Crystal & Case & Method & Remark & Result \\
\hline
clean Pt(111) & reaction SiMe3(NMe2) → C5H14NSi* + H* (by C-H scission; SiMe3(NMe2) = (dimethylamino)trimethylsilane), in-plane cell area 1.07 nm² & RPBE//r²SCAN+rVV10 & not checked against measurements; its electronic state is in doubt & final-state energy with products adsorbed, relative to reactants at infinite separation 0.59 eV \\
amorphous Al2O3 with 7.2 OH per nm² & reaction O-H* + Si3H8 → O-SiH(SiH3)2* + H2, 1.11 nm² cell & optB88-vdW//r²SCAN+rVV10 & not checked against measurements; one patch of a glass that a learned potential made; other bonds change too; the slab has a lower form & final-state energy with products adsorbed, relative to reactants at infinite separation -0.95 eV; reaction energy between isolated reactants and isolated products -0.82 eV; energy required to desorb the gaseous product 0.13 eV \\
monoclinic HfO$_{2}$(001) after amination, with 3.8 bridging NH$_{2}$ and 3.8 bridging OH per nm² & etch step *Hf + *OH + HF(g) + HF(g) → *Hf-F + HF(g) + H2O(g) (HF turning OH into H2O, with a second HF as the proton's relay), 1.06 nm² slab cell & r²SCAN+rVV10 & not checked against measurements; other bonds change too; the surface is metastable, as it has a lower form & ΔE (separated reactants → separated products) -0.32 eV; reaction energy with products still adsorbed, relative to the separated reactants -2.29 eV; total desorption energy of both gaseous products 1.97 eV \\
clean Mo(110) & reaction MoO2Cl2 → MoOCl2* + O* at a full inhibitor layer of butylamine (bound by BuNH2 → C4H10N* + ½ H2; 5.9 per nm²), less one molecule per cell,, in-plane cell area 1.54 nm² & r²SCAN+rVV10 & not checked against measurements; other bonds change too & final-state energy with products adsorbed, relative to reactants at infinite separation -4.53 eV \\